DFT results

Crystal; Space group; Functional; Mixing energy relative to Tl3NSe3 and Tl3NS3 in the R3m structure [meV atom⁻¹]
Tl3NSeS2; Cm; LDA; -10.76